crystal; symmetry; case; functional; minimum Ge–Ge distance at maximum stress among atoms that are neighbors in the unstrained crystal [angstrom]; maximum Ge-Ge distance at maximum stress among pairs that are neighbors at zero strain [angstrom]
Ge (germanium); Fd-3m, cubic; shear plane (110), shear direction [001], remaining stresses zero; r²SCAN; 2.42; 2.72